Ba4SrAu2S7O (Cm, No. 8), -1.5% biaxial strain in the (100) plane / HSE06 / lattice constant a 12.78 Å / lattice constant b 9.507 Å / lattice constant c 7.991 Å / density 5.388 g/cm³ / mean distance to the nearest neighbour 2.499 Å / shortest distance from Ba to its first shell of neighbours 2.587 Å
A15 V3Ga / r2SCAN / lowest optical phonon at the zone centre (negative if imaginary) 98.99 cm⁻¹